Calculated properties

| Compound | Space group | Functional | Drude plasma frequency [eV] | r.m.s. Fermi speed [×10⁵ m/s] | Resistivity–mean free path product (ρλ) [×10⁻¹⁶ Ω m²] | Lowest free-carrier plasma energy [eV] | Maximum plasma energy ħω_p [eV] | ρλ product along the best axis [×10⁻¹⁶ Ω m²] |
|---|---|---|---|---|---|---|---|---|
| tetragonal Tm2CoIn8 | P4/mmm | r2SCAN | 4.21 | 6.29 | 19.0 | 2.97 | 4.71 | 15.6 |
| orthorhombic Sc5VRu6 | Cmmm | r2SCAN | 5.56 | 5.36 | 9.42 | 5.39 | 5.85 | 8.86 |
| tetragonal MgAg3Au4 | I4/mmm | r2SCAN | 7.94 | 12.5 | 10.0 | 7.53 | 8.13 | 9.58 |
| orthorhombic YSn2 | Cmcm | r2SCAN | 5.04 | 8.13 | 16.6 | 4.15 | 5.97 | 12.4 |